Computed values

At the a collision-limit estimate on ωB97M-V//PBE0-D3(BJ) level, the gas-phase reaction TeH(NHtBu) → TeH + NHtBu (remark: not checked against measurements; spin-orbit coupling is treated only roughly) shows an upper limit of log10 k∞ (k∞ in s⁻¹) at 200 °C of -2.8, an upper limit of log10 k∞ (k∞ in s⁻¹) at 300 °C of 0.8 and an upper limit of log10 k∞ (k∞ in s⁻¹) at 400 °C of 3.4.

At the rev-vdW-DF2 level, the band of the Hf-O stretch of O bonded to Hf and three In (mixed with the skeletal bend at In bonded to six O; one mode per cell) at the reacting site after the step O-H* + HfCl4 → O-HfCl3* + HCl on hydroxylated bixbyite In2O3(111), with 3.4 bridging OH per nm² (1.8 nm² cell) (remark: the product may have lower forms) shows a bond length averaged over the stretching bonds of 1.954 Å.

At the r2SCAN+rVV10//rev-vdW-DF2 level, the CH₃ adsorbate on the Mo(110) slab with a pre-existing adlayer of 2.3 Cp rings/nm² (surface cell area 1.75 nm²) (remark: the same calculation in rev-vdW-DF2 missed its lab check on clean surfaces) shows an E_ads (negative if bound) of -2.59 eV.

At the B2GP-PLYP-D3(BJ)//ωB97X-D3(BJ) level, the gas-phase dissociative ionization e⁻ + FeH(CO)2 → FeH(CO)⁺ + CO + 2 e⁻ (remark: not checked against measurements; a ground state's spin is unsure; spin-contaminated) shows a 0 K thermochemical threshold energy of 8.36 eV.

According to r2SCAN+rVV10, the polar Pca2₁ phase of Hf₀.₅Zr₀.₅O₂ with 3.12 cat.% La and 3.12 cat.% Ta (no applied stress, random alloy modelled by one Hf₁₅Zr₁₅LaTaO₆₄ SQS, single-domain, axis convention: 1 the longest axis, 3 parallel to P on the fluorite-referenced branch) (remark: not checked against measurements) has a piezoelectric modulus e33 of -1.66 C/m2, a piezoelectric modulus e31 of -1.86 C/m2, a piezoelectric modulus e32 of -1.68 C/m2, a piezoelectric modulus e15 of -0.26 C/m2 and a piezoelectric modulus e24 of 0.71 C/m2.

At the one-shot HSE06 on r2SCAN+rVV10 orbitals and geometries level, a free-standing (011) film of 8 cation layers cut from polar orthorhombic (Pca21) HfO2 (polar axis c, with 5 H2O taken up on each face per 37 Å² cell) (remark: not checked against measurements; includes the effect of the field from its faces' net charge) shows a surface excess energy per unit area relative to the parent crystal and gaseous H₂O at 0 K, averaged over both sides of -0.407 J m-2 and an E_form from bulk monoclinic P21/c and free molecular H₂O at 0 K of -46.0 meV per cation.

At the transition-state theory on rev-vdW-DF2//r2SCAN+rVV10 level, (ethylcyclopentadienyl)(pyrrolyl)ruthenium adsorbed on a full inhibitor layer of acetic acid (bound by AcOH + NH2* → C2H3O2* + NH3; 4.3 per nm²), less one molecule per cell, on amorphous Si₃N₄ with 4.3 NH₂ and 4.3 NH per 100 Å² of surface (cell footprint 1.16 nm², gas pressure set to 10 Pa) (remark: not checked against measurements; one patch of a glass that a learned potential made; the slab has a lower form; with estimated vibrations) shows a log10(θ) at adsorption-desorption equilibrium for the intact molecule, 250 °C, reactions ignored of -6.2.

At the r2SCAN+rVV10 level, the etch step (*O)3Si(OH) + HF(g) + H2O(g) → (*O)2SiF(OH) + *OH + H2O(g) (HF breaking the Si-O back bond, with H2O as the proton's relay) on hydroxylated α-cristobalite SiO₂(101) with 4.9 single silanols per nm² (1.63 nm² surface cell) shows a zero-point energy correction to the activation barrier, relative to the adsorbed state of 0.00 eV, a zero-point correction to the apparent activation barrier, measured from the separated reactants of 0.19 eV, a ZPE correction to the coadsorption energy of the two reactant molecules before reaction of 0.19 eV and a ΔE_ZPE for the reaction, from isolated reactants to isolated products of 0.12 eV.

At the r2SCAN + T-matrix and Boltzmann transport level, Ge at the Al position in α-alumina in R3̄c (defect charge -1, conc. 1E20 cm-3, w/o free-carrier scattering, directional avg.) (remark: this method missed its lab check on dopants that give free carriers; the defect's scattering is probably a little low) shows a lattice thermal conductivity κL at 200 K of 46.3 W m⁻¹ K⁻¹, a lattice thermal conductivity κL at 400 K of 21.3 W m⁻¹ K⁻¹ and a lattice thermal conductivity κL at 600 K of 14.6 W m⁻¹ K⁻¹.

At the DFT-r2SCAN level, Cl on Se's site next to O on Se's site in 2H-WSe2 in P63/mmc (2H polytype, at the measured lattice, charge +1, atom: W with 1 O at 2.06 Å, 1 Cl at 2.49 Å and 4 Se at 2.52 Å, 2.1 Å from the defect) shows a ground-state q_Bader(W) of 1.32 e and a change in W Bader charge relative to the perfect crystal of 0.22 e.

At the DFT-r2SCAN level, a Ga atom (bonded to 4 O; 3.65 Å from the defect) at interstitial H (charge +1; as a hydroxyl; nearest metals Ga at 2.3 Å, Zn at 2.5 Å, Zn at 2.7 Å, In at 2.8 Å and In at 3.5 Å) in amorphous InGaZnO₄ cooled from the melt at 270 K/ps (remark: such values missed their lab check; a learned potential made the glass; includes a lasting rearrangement of the glass) shows a ⁷¹Ga quadrupolar coupling constant C_Q of 10.4 MHz and an asymmetry parameter of the nuclear quadrupole interaction of 0.16.

At the LAK on r2SCAN geometries level, an O atom (bonded to 2 Ga and 1 Zn; 2.51 Å from the defect) at interstitial H (charge -1; as a hydroxyl; nearest metals Ga at 2.4 Å, In at 2.4 Å, Ga at 2.6 Å, Ga at 2.7 Å and Ga at 3.3 Å) in a-In–Ga–Zn–O with cation ratio In:Ga:Zn = 1:4:1 (remark: such values missed their lab check; a learned potential made the glass; metals trap two of the electrons, and in HSE06 such forms are almost never as stable as charge +1; includes a lasting rearrangement of the glass) shows a ¹⁷O quadrupolar coupling constant C_Q of 4.70 MHz.

According to PBEsol on rescaled r2SCAN geometries, a freestanding [110]-oriented nanowire, 0.98 nm in diameter, of ruthenium aluminide in Pm3̄m (periodic Al₁₂Ru₁₂ cell of 24 atoms, current parallel to the wire, at 300 K) (remark: not checked against measurements) has a ballistic conductance G with a rigid -0.2 eV shift of the Fermi level of 8.93 G₀, a ballistic conductance G with a rigid -0.1 eV shift of the Fermi level of 7.98 G₀, a ballistic conductance G with a rigid +0.1 eV shift of the Fermi level of 7.60 G₀ and a ballistic conductance G with a rigid +0.2 eV shift of the Fermi level of 8.13 G₀.

According to DFT-r2SCAN, intact Zn–O bond near the amorphous HfO₂/amorphous In₃GaZn₂O₈ interface (0.9 Å into the amorphous HfO2 from interface 1, total charge 0, reaction: among the atoms of Zn-O + HF, a step that breaks O-H and Hf-O and forms Zn-O, O-Hf and O-H) (remark: one path at one site in one model; not checked against measurements) has a ΔEIS vs. neutral site + HF(g) of -0.96 eV and an energy of the final state with respect to the neutral site plus free HF of -1.50 eV.

According to TASK, a-SiO₂/a-InGaZnO₄ interface with a nearby oxygen vacancy (5.3 Å deep in the a-InGaZnO₄ layer measured from interface 2, bonded to 2 In and 2 Zn) (remark: one site in one model; shallow levels aren't counted; a lower structure may be missing) has a stable charge state at the VBM of amorphous InGaZnO₄ of 2 e and a stable charge state at the CBM of amorphous InGaZnO₄ of 0.00 e.

According to DFT (LDA), HfO₂ in the tetragonal P42/nmc phase with 6.25% yttrium and 6.25% niobium substitution on the cation sublattice (film constrained in plane to the (001) net of the polar phase, biaxially strained by -2%, own lowest-energy orientation, alloy modeled by one Hf₂₈Y₂Nb₂O₆₄ SQS) (remark: the same calculation in r2SCAN+rVV10 missed its lab check; the tetragonal cell is distorted, and is tetragonal only on average) has a one third of the trace of the static dielectric tensor at fixed strain of 32.9, a total (electronic + ionic) out-of-plane dielectric constant at fixed strain, with the fourfold axis normal to the film of 19.1, a lowest principal static dielectric constant at constant strain of 19.1, an ε2^S (static, ε1^S ≤ ε2^S ≤ ε3^S, principal values) of 35.3 and an ε_max^S (static, largest principal value) of 44.4.

According to DFT-r2SCAN, Ti substitution for Al at the (101)[010] symmetric tilt GB in CuAl₂ (θ phase) (0.92 nm² per solute atom) (remark: not checked against measurements; a lower structure of the clean boundary exists) has a Rice-Wang change in work of separation per solute atom, solute at its most stable site on either fracture surface (negative if embrittling) of 0.25 eV, an areal change in separation energy caused by the solute, for the most favorable site on either fracture surface of 0.04 J m-2 and a fracture-surface segregation energy, lowest over the sites of both surfaces, relative to substitutional solute in bulk CuAl₂ (negative = attractive) of 0.13 eV.

According to RPBE, Cu at the Σ9 symmetric tilt grain boundary with [11̄0] tilt axis and (221) habit plane in fcc Rh (0.87 nm² per solute atom) (remark: the same calculation in r2SCAN missed its lab check) has a min E_seg vs. substitutional solute in bulk Rh (E_seg < 0: segregation favored) of -0.11 eV.

At the DFT-HSE06 level, C on O's site in beta-Ga2O3 in C2/m (on the 4i site with 3 Ga neighbours at a mean 1.87 Å) (remark: a further charge may be stable) shows a most positive thermodynamically stable charge state of 4 e and a lower limit of the stable charge states of -1 e.

At the r2SCAN+rVV10 level, wurtzite AlN with Zn on 16.7% of the cation sites and Hf on 16.7% of the cation sites ((0001) film at +3% biaxial strain, one quasi-random Al32Zn8Hf8N48 cell) shows an effective coordination number around N of 3.8 and a mean N bond length of 1.960 Å.

At the r2SCAN+rVV10 level, the reaction O-GaMe2* + H2O → O-GaMe(OH)* + CH4 (co-reactant's ligand exchange; following O-H* + GaMe3 → O-GaMe2* + CH4; the grafted Ga is bonded to one O and one OH of the surface) on hexagonal wurtzite ZnO(0001) surface hydroxylated with 5.6 bridge-bonded OH per nm² (1.08 nm² surface cell) (remark: this method missed its lab check on barriers; the barrier may be largely the molecule's release from another site; the polar slab has an unscreened field) shows an Ea from the adsorbed state of 1.19 eV, an ETS − E(separated reactants) of -0.06 eV, a reverse barrier from the adsorbed products of 1.55 eV and a max(Ej − Ei) over all states i and later states j of the reaction path, including the desorbed state of 1.19 eV.

According to transition-state theory on r2SCAN+rVV10, HfCl4 adsorbed on a full inhibitor layer of butylphosphonic acid (bound by BuPO3H2 + OH* → PC4H10O3* + H2O; 3.4 per nm²), less one molecule per cell, on a-TiO₂ with a surface OH coverage of 4.1 per nm² (1.46 nm² supercell) (remark: not checked against measurements; a better pose may have been missed; one patch of a glass that a learned potential made; the reference layer relaxed to a lower form; with estimated vibrations) has an activation energy of non-dissociative desorption at 250 °C (Arrhenius) of 1.35 eV, a log10 of the desorption prefactor of the molecularly adsorbed species in s⁻¹ at 250 °C of 17.2, a log10 k_des (k_des in s⁻¹) for desorption of the intact molecule at 150 °C of 1.1, a log10 k_des (k_des in s⁻¹) for desorption of the intact molecule at 250 °C of 4.2 and a log10 k_des (k_des in s⁻¹) for desorption of the intact molecule at 350 °C of 6.3.

At the r2SCAN-D4//ωB97X-D3(BJ) level, the gas-phase dissociative electron attachment e⁻ + InMe3(SMe2) → InMe2(SMe2)⁻ (as loosely held pieces) + CH3 (remark: not checked against measurements) shows a 0 K thermochemical threshold energy of 1.57 eV.

At the DFT-r2SCAN level, an O atom (bonded to 1 In, 1 Ga and 2 Zn; 3.32 Å from the defect) at an O vacancy (charge +2; the missing O was bonded to 1 In, 1 Ga and 1 Zn; nearest metals In at 2.4 Å, Zn at 2.4 Å, Ga at 3.2 Å, Ga at 3.3 Å and In at 3.4 Å) in a-In–Ga–Zn–O with cation ratio In:Ga:Zn = 1:3:2 (remark: such values missed their lab check; a learned potential made the glass; includes a lasting rearrangement of the glass) shows a ¹⁷O quadrupolar coupling constant C_Q of -2.52 MHz and an asymmetry parameter of the nuclear quadrupole interaction of 0.86.